Simulation summary

formula  space group  theory  remark  E_mix (ref. Ge₂BiSbTe₅ and Ge₂BiSbSe₅, both Cm) [meV per atom]
Ge₂BiSbTe₂Se₃  Cm  AM05  doubtful: it includes the strain energy of another functional's geometry  -1.183